Computed values

formula  space group  case  functional  remark  result
Li2TaNbO6  C2  -  WC  -  energy of formation -2.79 eV per atom
Mg2AsI  R3m  -  vdW-DF  without LO-TO splitting  top optical phonon 342 cm⁻¹
SnSi3C2Ge2  Pmm2  under uniaxial strain of -0.75% in the [010] direction  PBEsol  -  lattice constant a 3.191 Å; lattice constant b 3.754 Å; lattice constant c 10.83 Å; density 4.764 g/cm³; mean distance to the nearest neighbour 2.068 Å; shortest distance from Ge to its first shell of neighbours 2.352 Å
Ba2RuVO6  P4/mmm  +1% uniaxial strain along [110]  PBE  -  volume 12.9 Å³ per atom